TiPtZn2 (space group F-43m); r²SCAN+rVV10; E_f: -0.60 eV atom⁻¹
CaMn5As4 (space group C2/m); r2SCAN meta-GGA; E_f: -0.64 eV atom⁻¹